{"compound": "unfunctionalized hexagonal La2O3(0001)", "system": "ligand transfer O* + Hhfac → O-H* + hfac*, which hands hfac to a top La atom (originally bonded to 6 O), in-plane supercell area: 1.20 nm2", "method": "r2SCAN+rVV10", "length of the newly formed O-La bond in the product [Å]": 2.76, "length of the newly formed H-O bond in the product [Å]": 0.97}
{"compound": "Ag", "space_group": "Fm-3m, no. 225", "system": "(110)[001] shear loading, all other σij = 0", "method": "GGA-PBEsol", "true shear stress τ at γ = 1.4% [GPa]": 0.72, "true shear stress τ at γ = 3.5% [GPa]": 1.80, "true shear stress τ at γ = 7% [GPa]": 3.57, "true shear stress τ at γ = 10.5% [GPa]": 5.14, "true shear stress τ at γ = 14% [GPa]": 6.45}
{"compound": "amorphous HfO2 with 6.7 OH/nm²", "system": "gain peak (mostly the O-H stretch of hydrogen-bonded OH bonded to two Hf) in the infrared difference spectrum (after less before, reacting groups only, field normal to the surface, 20 cm-1 line width) of the step O-H* + SiMe3(NMe2) → O-SiMe3* + HNMe2, slab model with a cell area of 1.2 nm²", "method": "r2SCAN+rVV10", "remark": "such values missed their lab check in r2SCAN+rVV10; one small patch, and a learned potential made the glass; the product may have lower forms", "harm. freq. [cm-1]": 3449}
{"compound": "HNMe2 adsorbed on 4H-SiC(000-1), with one H on each top C atom", "system": "associative (non-dissociative) adsorption at 1.02 nm⁻²", "method": "HSE06-D3//r2SCAN+rVV10", "remark": "not checked against measurements", "adsorbate binding energy Eb (more negative = stronger binding) [eV]": -0.36}
{"compound": "AlN(0001), with three F for every four top Al atoms", "system": "surface Al atom (bonded to 3 N, and to C of the adsorbate; 1.7 Å below the adsorbate-free surface's top heavy atom; one of 2 alike) beside intact adsorbed AlMe3, coverage 1.00 per nm²", "method": "HSE06 ΔSCF on r2SCAN+rVV10 geometries", "remark": "its lab check passed, but had no case like this; the slab has an unscreened polarization field; the slab's own field lowers the top's lines by roughly 0.55 eV against the substrate's; its calibration, in a metal, may not carry over; a bond of the surface opens", "BE(Al 2p3/2) relative to E_vac of the surface prior to adsorption (single-line experimental calibration) [eV]": 79.92}
{"compound": "C at the Σ11 (332)[1-10] symmetric tilt grain boundary in bcc W", "system": "one solute atom per 0.94 nm²", "method": "r²SCAN", "remark": "not checked against measurements", "solute segregation energy at the fracture surface, lowest-energy site of both surfaces, relative to an interstitial site in bulk W (negative means attraction to the surface) [eV]": -2.12}
{"compound": "amorphous In-Zn oxide (In:Zn = 1:5)", "system": "In atom (bonded to 6 O at 2.10 to 2.30 Å), defect-free, quenched sample 3", "method": "r²SCAN", "remark": "such values missed their lab check, which had only other elements; a learned potential made the glass", "¹¹⁵In nuclear quadrupole coupling constant (C_Q) [MHz]": 122, "electric-field-gradient (EFG) asymmetry η": 0.76}
{"compound": "cubic Sc2O3", "space_group": "Ia-3", "system": "Al on Sc's site, on the Sc site with 6 O neighbours at a mean 2.12 Å, net spin 1 μB at charge +1 and 0 μB at charge 0, in a metastable form at charge 0", "method": "HISS + one-dimensional multiphonon theory with HSE06 coupling", "remark": "from an extrapolated curve; near or past the s-wave limit, so it only shows fast capture; such values missed their lab check badly, and real capture can be far faster", "direct multiphonon hole capture cross-section at 300 K, charge state 0 [cm²]": 5.2e-15}